Computed values

Crystal  Case  Method  Remark  Difference of the Hf 4f binding energy from that of gaseous HfF4 (the solid's counted from the Fermi level, and the gas's from the vacuum level) [eV]
pair of Pt(111) electrodes separated by amorphous HfO2  Hf atom (bonded to 6 O at 2.04 to 2.16 Å; 2.9 Å into the amorphous HfO2 from the electrode's outer plane) in a stack  PBEsol ΔSCF on r²SCAN geometries  atoms' shifts narrowly missed their lab check; one small model of the interface; the stack has a lower, rebuilt form; the oxide's binding energies are probably too high  -9.85
TiN(001)/a-HfO2/TiN(001) stack with 5.2 extra O atoms per nm²  Hf atom (bonded to 7 O at 2.04 to 2.25 Å; 3.4 Å into the amorphous HfO2 from the electrode's outer plane) in a stack  PBEsol ΔSCF on r²SCAN geometries  atoms' shifts narrowly missed their lab check; one small model of the interface; the stack has a lower, rebuilt form; the oxide's binding energies are probably too high  -8.87